PbSnTe2 [R3m], (11-20) surface, 4.4 Å film by r²SCAN => VBM depth below vacuum 4.97 eV
BaIrNiSi2 [I-4m2], Pt substituting for Ni, 1 in 5 by PBEsol => D(E) averaged from about 0.4 eV below to about 0.4 eV above E$_{F}$ 0.558 states/eV per atom
Ga$_{2}$SiSe [I$\bar{4}$2d] by HSE06 => ρ 4.420 g/cm³, mean NN distance 2.429 angstrom, a 5.679 angstrom, c 11.48 angstrom, average bond length from Se to its 4 closest atoms 2.556 angstrom
Nb (001) surface [Cccm], 21.6 Å thick film by PBEsol => electron work function 4.59 eV; vs experiment: Nb (bcc, Im-3m): work function = 4.02 eV (single crystal, (001) face)
Mn$_{2}$Pt$_{5}$Zn, (100) surface slab, film thickness ~8 Å, {110}-oriented with respect to the parent cubic axes, Fe in place of the outermost Mn by HSE06 => calculated VBM–CBM gap 0.00 eV
L12 CoPt$_{3}$, Ga$_{\mathrm{Pt}}$, Ga doping level: 16.7% by WC => D(E) averaged from about 0.4 eV below to about 0.4 eV above E$_{F}$ 1.193 states/eV per atom, spin polarization around the Fermi energy -48.91 %, net magnetic moment of the simulation cell (spin only) 4.329 μ_B, largest local magnetic moment (spin contribution) 1.670 μ_B
InGaAsSb [P1], V$_{\mathrm{As}}$[0] (next to 3 Ga and 1 In), 32-atom supercell, elemental reference states by PBEsol (remark: doubtful: a label or description may not fit the structure that was computed) => energy of formation 2.33 eV
Rb$_{2}$VF$_{4}$ [I4/mmm], Cs$_{\mathrm{Rb}}$, sublattice concentration 1/8 by HSE06 => calculated largest spacing between adjacent energy levels near the Fermi level 3.284 eV, calculated electronic gap between occupied and empty levels 3.284 eV, net magnetic moment of the simulation cell (spin only) 0.000 μ_B, largest local magnetic moment (spin contribution) 2.432 μ_B
GaAlPSb [P$\bar{4}$m2], Si$_{\mathrm{P}}$ (next to 4 Al), sublattice concentration 1/8 by r²SCAN => a 4.091 angstrom, c 11.78 angstrom, average nearest-neighbor distance at the 4-coordinate dopant site 2.440 angstrom, ΔV/V (per-atom volumes) 0.612 %
ordered Al$_{0.6}$Ga$_{0.4}$P [Imm2] by PBEsol => E$_{form}$ -0.50 eV atom⁻¹
AuAg$_{4}$Al [Cmmm] by EAM (force field) (remark: doubtful: it relaxed to a cell whose proportions differ from the given one's by over 8%) => atomic volume 16.8 Å3/atom
B1 ThC (001) surface, 7.9 Å thick film by PBEsol => calculated VBM–CBM gap 0.00 eV; vs experiment: bulk ThC (Fm-3m): band gap = 0 eV (a metal, no gap)
InAl$_{3}$P$_{2}$As$_{2}$ (010) surface [Cm], 8.0 Å thick film by LDA (remark: doubtful: it includes the strain energy of another functional's geometry) => surface formation energy 0.90 J/m2
Ru3Pt [P63/mmc], Pd substituting for Ru, 1 in 18 by r²SCAN => D(E) averaged from about 0.4 eV below to about 0.4 eV above E$_{F}$ 1.102 states/eV per atom
Ca2ZnSn [P4/mmm], neutral Ca interstitial, 32-atom cell by r²SCAN => maximum change in position of a host atom 3.025 angstrom
Fe$_{2}$CoGa [P4/mmm], Ru$_{\mathrm{Co}}$, sublattice concentration 1/8 by BEEF-vdW => D(E) averaged from about 0.4 eV below to about 0.4 eV above E$_{F}$ 0.769 states/eV per atom, spin polarization around the Fermi energy -56.94 %, net magnetic moment of the simulation cell (spin only) 48.87 μ_B, largest local magnetic moment (spin contribution) 2.491 μ_B
Ca3MnNiO6 [R-3c], Sn substituting for Mn, 1 in 4 by r²SCAN (remark: not the ground state) => net magnetic moment of the simulation cell (spin only) 17 μ_B, largest local magnetic moment (spin contribution) 2.581 μ_B
BaCoGa$_{4}$ [Pmma], Ni$_{\mathrm{Co}}$, sublattice concentration 1/4 by PBEsol => energy of substitution -0.27 eV
AgIn$_{8}$ (100) surface [I4/mmm], 19.6 Å thick film by HSE06 => electron work function 3.89 eV
ZrTi4Ir [C2/m], Hf substituting for Ti (13-fold site), 1 in 24 by r²SCAN => a 9.826 angstrom, b 4.542 angstrom, c 5.594 angstrom, average nearest-neighbor distance at the 13-coordinate dopant site 3.010 angstrom, ΔV/V (per-atom volumes) 0.810 %
stannite-type CuZn$_{2}$InS$_{4}$ (100) surface, 10.8 Å thick film by HLE16 => VBM depth below vacuum 6.42 eV
Cs$_{2}$NbBr$_{2}$I$_{4}$ (001) surface [C2/m], 13.1 Å thick film by PBEsol => D(E) averaged from about 0.2 eV below to about 0.2 eV above E$_{F}$ 1.074 states/eV per atom
Y$_{2}$ZrP$_{3}$ [I4/mmm], Zr$_{\mathrm{i}}$[0], simulation box of 30 atoms by HSE06 (remark: doubtful: the average over energy may be far from the value at the Fermi level itself, and can even change the other way) => D(E) averaged from about 0.4 eV below to about 0.4 eV above E$_{F}$ 0.249 states/eV per atom
LaRhNiAl$_{2}$ [P4/nmm] by HSEsol => D(E) averaged from about 0.2 eV below to about 0.2 eV above E$_{F}$ 0.458 states/eV per atom
Be3ZnSe4 [P-43m], Ag substituting for Zn, 1 in 8 by HSE12 (remark: doubtful: the k-mesh, or the interpolation on it, may be too coarse) => calculated largest spacing between adjacent energy levels near the Fermi level 3.112 eV
Sc$_{2}$BiSe [R$\bar{3}$m], Ta$_{\mathrm{Sc}}$, sublattice concentration 1/14 by r²SCAN => a 4.021 angstrom, c 19.98 angstrom, average nearest-neighbor distance at the 6-coordinate dopant site 2.852 angstrom, ΔV/V (per-atom volumes) -0.935 %
orthorhombic AgCNS, Mo$_{\mathrm{Ag}}$, sublattice concentration 1/8 by HSE06 (remark: doubtful: the cell isn't fully relaxed) => energy of substitution 2.42 eV
SrAl (10$\bar{1}$0) surface [P6$_{3}$/mmc], 11.6 Å thick film by HSE06 (remark: doubtful: it includes the strain energy of another functional's geometry) => surface formation energy 0.83 J/m2
MnAu$_{4}$Ag (101) surface [P4/mmm], 12.5 Å thick film by BEEF-vdW (remark: not the ground state) => D(E) averaged from about 0.2 eV below to about 0.2 eV above E$_{F}$ 0.375 states/eV per atom, largest local magnetic moment (spin contribution) 4.105 μ_B
RhCoZnSn [F$\bar{4}$3m], Mn$_{\mathrm{Co}}$, Mn doping level: 25% by r²SCAN => D(E) averaged from about 0.4 eV below to about 0.4 eV above E$_{F}$ 0.413 states/eV per atom, spin polarization around the Fermi energy 2.75 %, largest local magnetic moment (spin contribution) 3.499 μ_B
Hf$_{3}$ZrN$_{3}$ (11$\bar{2}$0) surface [R3m], 4.8 Å thick film by PBEsol (remark: doubtful: the average over energy may be far from the value at the Fermi level itself, and can even change the other way) => D(E) averaged from about 0.2 eV below to about 0.2 eV above E$_{F}$ 0.672 states/eV per atom
Pt$_{2}$Al [Pnma], Ga$_{\mathrm{Pt}}$ (site 1 of 2), sublattice concentration 1/16 by r²SCAN => D(E) averaged from about 0.4 eV below to about 0.4 eV above E$_{F}$ 0.290 states/eV per atom